Simulation summary

We ran RPBE ΔSCF on r2SCAN+rVV10 geometries on a surface Al atom (bonded to 6 Ru and 3 Al, and to O of the adsorbate; level with the adsorbate-free surface's top heavy atom) beside intact adsorbed OH on clean RuAl(110) slab (1.00 nm⁻² coverage) (remark: its lab check passed, but had no case like this) and found that its ΔEB(Al 2p3/2) relative to the substrate line is 0.68 eV.